Simulation summary

Compound & Space group & Theory & Result \\
\hline
ZnHg$_{2}$TeS$_{2}$ & No. 44 & PET-MAD-S 1.6 (machine-learned potential) & Hill shear modulus 17.12 GPa; Hill-averaged Young's modulus 46.31 GPa; highest Gamma-point phonon wavenumber of the calculated cell 294.9 cm-1; mixing enthalpy with respect to Imm2 Hg$_{2}$ZnTe$_{3}$ and Imm2 Hg$_{2}$ZnS$_{3}$ 26.22 meV/atom; Poisson's ratio from the Hill-averaged bulk and shear moduli 0.353; speed of sound (longitudinal, polycrystalline) 3.315 km s⁻¹ \\
SnHfCdZnO$_{6}$ & No. 146 & MACE-MPA-0 (machine-learned potential) & Hill shear modulus 74.27 GPa; Hill-averaged Young's modulus 194.7 GPa; stiffness matrix element C11 298.0 GPa; stiffness matrix element C12 139.4 GPa; stiffness matrix element C13 115.6 GPa; stiffness matrix element C33 224.6 GPa \\